Simulation summary

We ran HSE06 ΔSCF on r²SCAN+rVV10 geometries on a surface Al atom (bonded to 3 O, and to C of the adsorbate; 0.3 Å above the adsorbate-free surface's top heavy atom) beside intact adsorbed CF2 on bare α-Al2O3(0001) (coverage 0.73 per nm²) (remark: its lab check passed, but had no case like this; at best metastable, as a reacted form is lower) and found that its aluminum 2p3/2 core-electron binding energy shift (ΔCEBE) from the same level in the substrate is 0.09 eV. We ran r²SCAN-D4/SMD//B3LYP-D4 with 12 explicit outer waters on the aqueous equilibrium [Zn(H2PO4)2(H2O)3] + H2PO4⁻ ⇌ [Zn(H2PO4)3(H2O)3]⁻ (ligand, in any protonation state: phosphate) (remark: the same calculation in ωB97M-V/SMD missed its lab check; the method's mean absolute error on like measurements is 2.9 log units) and found that its binding constant expressed as log10 K at 25 °C is -3.3.